First-principles data

Within MACE-MPA-0 (machine-learned potential), the (100) surface plane of Zr6PtPd [I4/mmm] (9.3 Å thick film) is found to have a surface energy γ of 1.4 J m⁻².